| Compound | Symmetry | System | Method | Result |
|---|---|---|---|---|
| In5AgS8 | F-43m | - | DFT (r2SCAN) | hydrogenic donor binding energy 10.36 meV; effective Bohr radius of a hydrogenic donor 52.8 angstrom; static dielectric constant for point-charge screening 13.2 |
| BeS(1 0 0) surface | Pc | - | DFT (r2SCAN) | E_surf 0.7 J/m^2 |
| MoB4 | P63/mmc | (10-10) surface | r²SCAN+rVV10 | vacuum work function 5.4 eV |
| Ir4In2Sc2Sr7Ba5O24 | P2 | - | DFT (r2SCAN) | theoretical density 7.15 g/cm3; formation energy ΔE_cp relative to the most competing phases 25 meV atom⁻¹; cohesive energy per atom 5.51 eV per atom |